First-principles data

When LaYAg2 (P4/mmm, #123) is calculated with r2SCAN, the interband ε2 (0.5 eV) is 49, the interband ε2 (0.75 eV) is 35, the interband ε2 (1 eV) is 27, the interband ε2 (1.25 eV) is 19, the interband ε2 (1.5 eV) is 15 and the interband ε2 (2 eV) is 9.6.

When LaAl8 (I4/mmm, #139) is calculated with r2SCAN, the interband ε2 (0.5 eV) is 161, the interband ε2 (0.75 eV) is 80, the interband ε2 (1 eV) is 82, the interband ε2 (1.25 eV) is 65, the interband ε2 (1.5 eV) is 52 and the interband ε2 (2 eV) is 29.

When Ra2ScAmO6 (Fm-3m) is calculated with r2SCAN, the mean electron effective mass is 12.00 m_e.

We ran r2SCAN on LaNi2Ga2 (I4/mmm, #139) and found that its quadrupole coupling size (Ni) is 6.97 MHz, its highest NQR line (Ni) is 3.48 MHz, its field gradient Vzz (Ga) is -2.95 ×10²¹ V/m², its field gradient's asymmetry (Ga) is 0.00, its quadrupole coupling size (Ga) is 12.2 MHz and its highest NQR line (Ga) is 6.10 MHz.

When RaLa2MnS5 (I4/mcm, #140) is calculated with HSE06, the calculated least direct gap is 2.37 eV and the calculated band gap with spin-orbit coupling is 2.21 eV.

When TlYGeS4 (P21/m) is calculated with r²SCAN+rVV10, the mean electron effective mass is 0.72 m_e.

We ran r2SCAN on Mn2Pd9Bi (P4/mmm, #123) and found that its shear modulus is 49.5 GPa, its Young's modulus is 134 GPa, its Poisson ratio is 0.36, its density is 11.3 g/cm³, its hydrostatic bulk modulus is 155 GPa and its universal anisotropy index is 0.73.

When SrCaCuGa (Amm2, #38) is calculated with r2SCAN, the permittivity at 633 nm (ε1) is -7.8 and the permittivity at 633 nm (ε2) is 9.9.

When NiCuAl (Cmcm, #63) is calculated with r2SCAN, the field gradient Vzz (Ni) is -1.95 ×10²¹ V/m², the field gradient's asymmetry (Ni) is 0.29, the quadrupole coupling size (Ni) is 7.65 MHz, the highest NQR line (Ni) is 3.88 MHz, the field gradient Vzz (Cu) is -0.90 ×10²¹ V/m² and the field gradient's asymmetry (Cu) is 0.35.

When TiNi5Sb (P4/mmm, #123) is calculated with r2SCAN, the volume is 13.2 Å³/atom.

When Mg2ZnIrO6 (R3) is calculated with r2SCAN, the mean electron effective mass is 2.10 m_e.

We ran r2SCAN on Hf2ZrPd3 (P4/mmm, #123) and found that its states at Fermi level with spin-orbit coupling is 0.76 per eV per atom.

We ran r²SCAN shifted to the HSE06 gap on PbUO4 (Pbcm) and found that its refractive index at 589 nm (along a) is 2.35, its refractive index at 589 nm (along b) is 2.31 and its refractive index at 589 nm (along c) is 2.25.

When Ca2Fe3B5 (C2) is calculated with r2SCAN, the plasma frequency is 1.00 eV, the rms Fermi velocity is 1.52 ×10⁵ m/s, the resistivity times mean free path is 80.5 ×10⁻¹⁶ Ω m², the lowest plasma frequency is 0.84 eV, the highest plasma frequency is 1.13 eV and the resistivity times mean free path along best axis is 70.3 ×10⁻¹⁶ Ω m².

We ran r2SCAN on Sc2AuC (P63/mmc) and found that its shear modulus is 44.9 GPa, its Young's modulus is 119 GPa, its Poisson ratio is 0.32, its density is 7.41 g/cm³, its hydrostatic bulk modulus is 112 GPa and its universal anisotropy index is 0.23.

When Ba3Rh7In2 (R-3m, #166) is calculated with r2SCAN, the mean Bader charge (Ba) is 1.14 e, the mean Bader charge (Rh) is -0.62 e and the mean Bader charge (In) is 0.45 e.

We ran r²SCAN+rVV10 on Rb2Na3InI6 (C2/m, #12) and found that its mean Bader basin volume (Rb) is 29.3 Å³, its mean Bader basin volume (Na) is 10.6 Å³, its mean Bader basin volume (In) is 34.0 Å³ and its mean Bader basin volume (I) is 57.2 Å³.

When LaRuSn (Pnma, #62) is calculated with r2SCAN, the colour CIELAB (L*) is 72, the colour CIELAB (a*) is 2, the colour CIELAB (b*) is -4 and the colour CIELAB (C*) is 4.

When Na3BaSr2As2P (Amm2, #38) is calculated with r²SCAN+rVV10, the mean Bader charge (Na) is 0.77 e, the mean Bader charge (Ba) is 1.22 e, the mean Bader charge (Sr) is 1.38 e, the mean Bader charge (As) is -2.07 e and the mean Bader charge (P) is -2.15 e.

We ran r²SCAN+U on RbMnPO4 (P2_1, #4) and found that its mean Bader charge (Rb) is 0.89 e, its mean Bader charge (Mn) is 1.54 e, its mean Bader charge (P) is 3.86 e and its mean Bader charge (O) is -1.57 e.

When K2NiP2 (Cmcm, #63) is calculated with r²SCAN shifted to the HSE06 gap, the calculated onset above band gap is 0.27 eV, the onset of direct absorption at 10 per μm is 2.42 eV, the direct absorption at 589 nm is 0.51 per μm and the efficiency of an ideal solar cell 0.5 μm thick by direct absorption is 18.4 %.

When low-temperature triclinic IrTe2 is calculated with r²SCAN+rVV10, the elastic constant (C11) is 160 GPa, the elastic constant (C12) is 47.9 GPa, the elastic constant (C13) is 41.7 GPa, the elastic constant (C22) is 76.8 GPa, the elastic constant (C23) is 34.6 GPa and the elastic constant (C33) is 144 GPa.

We ran r²SCAN + SOC on ScTiSbO6 (P-31c, #163) and found that its r2SCAN gap with the coupling is 3.19 eV.

We ran r2SCAN on Cs3KAu3 (C2/m, #12) and found that its mean Bader basin volume (Cs) is 47.0 Å³, its mean Bader basin volume (K) is 30.2 Å³ and its mean Bader basin volume (Au) is 49.2 Å³.

When CuCdVO4 (Cmcm, #63) is calculated with r²SCAN + SOC, the valence spin splitting is 0.00 meV, the valence spin splitting coefficient α is 0.00 eV Å, the conduction spin splitting is 0.00 meV and the conduction spin splitting coefficient α is 0.00 eV Å.

When Cu3Au3Zn (P6_3/m, #176) is calculated with r2SCAN, the quadrupole coupling size (Zn) is 2.20 MHz and the highest NQR line (Zn) is 0.661 MHz.

When Y3Zr4 (P6_3/m, #176) is calculated with r2SCAN, the colour CIELAB (L*) is 81, the colour CIELAB (a*) is -2, the colour CIELAB (b*) is 0.00 and the colour CIELAB (C*) is 2.

When Ca5Ag2Ga (I4/mcm, #140) is calculated with r2SCAN, the states at the Fermi level is 0.61 per eV per atom.

When Ca5Zn4In (P4/mmm, #123) is calculated with r2SCAN, the states at the Fermi level per eV per atom of its element (Ca 3d) is 0.56, the states at the Fermi level per eV per atom of its element (Zn 3d) is 0.005, the states at the Fermi level per eV per atom of its element (In 5s) is 0.047 and the states at the Fermi level per eV per atom of its element (In 5p) is 0.55.

When YbGa2 (P63/mmc) is calculated with r2SCAN, the resistivity times mean free path along worst axis is 76.1 ×10⁻¹⁶ Ω m².

When RuCuAl (Cmmm) is calculated with r2SCAN, the electrons per atom (filled shells, Ru 4d) is 7.7, the band centre from the Fermi level (filled shells, Ru 4d) is -2.38 eV, the electrons per atom (filled shells, Cu 3d) is 9.7, the band centre from the Fermi level (filled shells, Cu 3d) is -3.01 eV, the electrons per atom (filled shells, Al 3p) is 2.1 and the band centre from the Fermi level (filled shells, Al 3p) is -3.97 eV.

We ran r²SCAN+U+rVV10 on CoCl2·H2O (Pna2_1, #33) and found that its electron mass (along a) is 33 m_e and its electron mass (along c) is 36 m_e.